When the (110) facet of cubic zirconium(IV) oxide (Fm-3m, No. 225) is calculated with r2SCAN (remark: perhaps lowered by a distortion), the surface energy per unit area is 1.33 J/m2. In the lab, ZrO2 (monoclinic, P21/c) shows a mean surface energy of 2.9 J/m² (surface enthalpy, hydrated surface, averaged over facets, calorimetry on nanoparticles).